Computed values

a free-standing (100) film of 5 cation layers cut from non-polar orthorhombic (Pbcn) ZrO2, indexed on a 5.0 × 5.6 × 5.2 Å cell, bare
functional: HSE06 on r²SCAN+rVV10 geometries
remark: not checked against measurements
energy of the uncleaved crystal above the bulk monoclinic phase (space group P21/c): 112.1 meV per cation

an O vacancy near the interface of amorphous HfO2 on amorphous InGa3Zn2O8, 5.5 Å into the amorphous HfO2 from interface 2, at a site bonded to 4 Hf
functional: TASK
remark: one site in one model; shallow levels aren't counted; a nearby site is lower; a lower state of another sort isn't counted; a lower structure may be missing
preferred charge state for a Fermi level at the valence band top of amorphous InGa3Zn2O8: 2 e
stable charge q with the Fermi energy at the amorphous InGa3Zn2O8 conduction-band edge: 1 e

Si(AsH2)(SiH3)(OH)-H in water, before any attack on the bond shown by the dash
functional: ωB97M-V/SMD//B3LYP-D4
Wiberg bond index of the Si–H bond to the leaving group: 0.89
IAO charge on the central Si atom: 0.81 e
leaving H atom charge (IAO): -0.17 e
energy of the highest occupied molecular orbital: -8.838 eV
E(LUMO) (may correspond to a diffuse state): 0.883 eV

melt-quenched amorphous InGaZnO4 (quench rate 270 K/ps), O atom (bonded to 2 In and 1 Zn at 1.91 to 2.17 Å), defect-free, quenched sample 8
functional: r2SCAN
remark: such values missed their lab check; a learned potential made the glass
oxygen-17 quadrupolar coupling C_Q: -3.54 MHz
quadrupole asymmetry parameter η: 0.87

F/a-Al2O3 at 7.2 F atoms nm⁻², F atom (bonded to 2 Al of the surface) of reacted NF3 (split into NO (with O from the slab, with no bond to the surface) and 3 × F (on Al)), coverage 0.90 per nm²
functional: r²SCAN ΔSCF on r²SCAN+rVV10 geometries
remark: not checked against measurements; one small patch, and a learned potential made the glass; the surface is metastable, as it has a lower form; other products may be lower
F 1s core-level shift with respect to N-bound F in gaseous NF3: -1.43 eV
initial-state F 1s chemical shift referenced to N-bonded F in the free NF3 molecule: -0.39 eV
F 1s BE shift due to final-state effects, referenced to F bound to N in NF3 vapor: -1.04 eV

non-crystalline Ga-Zn oxide of metal composition Ga:Zn = 5:1, Ga atom (bonded to 4 O; 3.93 Å from the defect) at an O vacancy (charge 0; the missing O was bonded to 3 Ga; nearest metals Ga at 1.6 Å, Ga at 1.6 Å, Ga at 2.3 Å, Ga at 3.3 Å and Ga at 3.7 Å)
functional: r2SCAN
remark: not checked against measurements; a learned potential made the glass; with the core hole its sign may differ
initial-state chemical shift of the Ga 1s binding energy from its mean in the defect-free film: -0.09 eV
change in the atom's initial-state Ga 1s binding energy on introducing the defect: 0.20 eV

bare (110) face of NiAl, reaction Hf(NMe2)4 → Hf(NMe2)3* + NMe2* (Hf(NMe2)4 = tetrakis(dimethylamido)hafnium) at a full inhibitor layer of aniline (bound by aniline → C6H6N* + ½ H2; 4.3 per nm²), less one molecule per cell,, 0.92 nm² cell, gas at 10 Pa
functional: transition-state theory on rev-vdW-DF2//r²SCAN+rVV10
remark: not checked against measurements; a structure isn't fully relaxed; a surface atom is drawn up, over an unknown barrier; crowded by its periodic images; from a constrained structure, not a true saddle; with estimated vibrations
base-10 logarithm of the unimolecular rate constant from the adsorbed state in s⁻¹ at 250 °C: -17.4

the first transition state in the aqueous cleavage of the Ge-N bond of Ge(OH)3-NHGe(OH)3 (a cluster model of the oxidised surface of a nitride of Ge) by H3PO4, 3 further explicit waters, etchant at 1 mol/L, associative path; at this point: Ge-O forms
functional: B3LYP-D4/C-PCM
Ge(central)–N(leaving) bond length: 1.923 Å
absolute value of the imaginary frequency: 43 cm-1
incipient Ge–O bond length: 2.801 Å
angle between the forming bond and the leaving-group bond: 74 deg

clean tungsten (110) versus OH-terminated amorphous SiO2 (4.1 OH/nm²), initial uptake of Hf(NO3)4 after the inhibitor aniline (100 Pa; a full layer wherever it stays), precursor at 10 Pa
functional: transition-state theory on r²SCAN+rVV10 (no better than guessing on published processes)
remark: this method missed its lab check on sticking probabilities; first steps on ideal surfaces, not a film's selectivity; one patch of a glass that a learned potential made; the limits are for a further step that takes 1 s or no time; the slab has a lower form; this approach missed its lab check on selectivity; uptake on W(110) is rough
lower bound on the base-10 logarithm of the uptake rate on W(110) relative to SiO2 at 150 °C: 0.0
upper end of the range of log10(rate on W(110) / rate on SiO2) for uptake at 150 °C: 1.8

isolated neutral Li–Mn diatomic system, lowest electronic state found, spin-unrestricted
functional: scalar-relativistic CCSD(T)
remark: unlike r2SCAN's
N↑ − N↓ at 2.2 Å separation: 6
N↑ − N↓ at 2.4 Å separation: 6

titanium as an impurity at the Σ = 11 (113) symmetrical tilt boundary about [1-10] in b.c.c. molybdenum, substituting for Mo, 3.04 solute atoms per nm²
functional: LAK + Landauer transport
remark: the same calculation in r2SCAN missed its lab check on pure metals' clean boundaries; may not be converged
Δγ_GB (specific resistance change from the clean GB): -0.040 fΩ m²
AR: 0.870 fΩ m²
average electron reflection coefficient: 50.6 %
areal Landauer conductance: 0.5814 ×10¹⁵ S/m²

CH3CO(a) → CH3(a) + CO(a) on the rhodium (211) surface
functional: harmonic transition-state theory on RPBE//rev-vdW-DF2
log10 of the forward rate constant in s⁻¹ at 200 °C: 4.3
log10 of the forward rate constant in s⁻¹ at 300 °C: 5.8
log10 of the forward rate constant in s⁻¹ at 400 °C: 6.9
log10 of the backward rate constant in site⁻¹ s⁻¹ at 300 °C and unit coverages: -0.1

alpha-quartz silicon(IV) oxide in P3221, trigonal, B–B complex (B_Si–B_Si), charge -1, spin 1/2, about C1 symmetry, nucleus: Si with 4 O at 1.60 to 1.63 Å, 3.81 Å from the atom with the most spin
functional: r²SCAN on HSE06 geometries
site spin magnetisation (Voronoi-cell integration): 0.002 electrons

reaction Rh(acac)2* + H* → Rh(acac)* + Hacac* on Al/Rh-terminated RhAl(110), Hacac: acetylacetone (enol), acac: acetylacetonate
functional: optB88-vdW//rev-vdW-DF2
remark: the same calculation in rev-vdW-DF2 missed its lab check; the barrier may be far too high, as the path may not begin at the reactant's lowest pose; only an estimate, as no saddle converged
energy barrier measured from the isolated adsorbed reactants: 1.40 eV

one Ta atom on free-standing monolayer 1H-MoSe2 with a vacancy of one Mo and all its six Se neighbours
functional: rev-vdW-DF2 on r²SCAN+rVV10 geometries
remark: not checked against measurements; the empty opening is metastable; leaving the opening costs more
permeation barrier across the sheet, referenced to the landing site: 0.79 eV

isolated neutral S–Tc diatomic system, lowest electronic state found, positive if the Tc end is positive
functional: scalar-relativistic r²SCAN
dipole moment function μ(R) at R = 0.6 Å: 0.02 D
dipole moment function μ(R) at R = 0.7 Å: 3.70 D
dipole moment function μ(R) at R = 0.8 Å: 1.46 D
dipole moment function μ(R) at R = 0.9 Å: 2.79 D
dipole moment function μ(R) at R = 1 Å: 1.81 D
dipole moment function μ(R) at R = 1.1 Å: 1.05 D